| Crystal | Symmetry | System | Method | Remark | Specific surface energy [J/m^2] |
|---|---|---|---|---|---|
| IrSnO$_{4}$(310) slab | Cmmm | - | r2SCAN meta-GGA | - | 1.56 |
| Sc$_{4}$AsTe$_{3}$(100) slab | I4/mmm | - | r2SCAN+rVV10 | - | 0.61 |
| Nb3Co3C | Fd-3m | (100) surface | r2SCAN meta-GGA | - | 2.82 |
| TaFeMn$_{2}$O$_{6}$(10$\bar{1}$7) slab | R3 | - | r2SCAN meta-GGA | perhaps lowered by a distortion | 1.04 |
| Pd$_{3}$Ti$_{2}$(110) slab | Cmcm | - | r2SCAN meta-GGA | - | 1.85 |
| AlFe$_{2}$Y(10$\bar{1}$1) slab | R$\bar{3}$m | - | r2SCAN meta-GGA | - | 1.74 |
| potassium aluminium hydride(001) slab | P4/mmm | - | r2SCAN meta-GGA | may be polar | 1.44 |
| In$_{3}$CuSb$_{2}$Te$_{2}$(114) slab | P$\bar{4}$m2 | - | r2SCAN+rVV10 | - | 0.50 |
| arsenenic acid(110) slab | P2$_{1}$/c | - | r2SCAN+rVV10 | - | 0.17 |
| HfNbSn | I4/mmm | (001) surface | r2SCAN meta-GGA | - | 1.20 |
| silicon diphosphate(111) slab | P2$_{1}$/c | - | r2SCAN+rVV10 | - | 1.34 |
| (HI)(I2) | P-1 | (001) surface | r2SCAN+rVV10 | - | 0.12 |
| VHfGe(001) slab | I4/mmm | - | DFT (PBEsol) | - | 2.12 |
| Ta$_{2}$ZnN$_{4}$(111) slab | Fd$\bar{3}$m | - | r2SCAN meta-GGA | - | 1.74 |
| columbite-(Mn) (manganese(II) niobate) | - | (111) face | r2SCAN meta-GGA | perhaps lowered by a distortion | 0.96 |
| Ni$_{7}$Co$_{4}$Fe(100) slab | P$\bar{1}$ | - | r2SCAN meta-GGA | - | 2.23 |
| MnCrSi$_{2}$(101) slab | P2$_{1}$ | - | r2SCAN meta-GGA | - | 1.99 |
| Bi$_{2}$Hg$_{4}$Rb$_{3}$(100) slab | C2/m | - | r2SCAN+rVV10 | - | 0.41 |
| CoSc$_{5}$(101) slab | C2/m | - | r2SCAN meta-GGA | - | 1.09 |
| orthorhombic iron disulphide(110) slab | - | spin polarization neglected | r2SCAN meta-GGA | may be polar | 1.46 |
| zincblende manganese monotelluride(100) slab | - | - | r2SCAN+rVV10 | may be polar | 1.52 |
| Ca2GaGeN | P21/m | (001) surface | r2SCAN meta-GGA | - | 0.73 |
| RuCaO$_{4}$(010) slab | Pbcn | - | r2SCAN meta-GGA | - | 0.69 |
| V$_{5}$Ti(100) slab | P$\bar{1}$ | - | r2SCAN meta-GGA | - | 2.35 |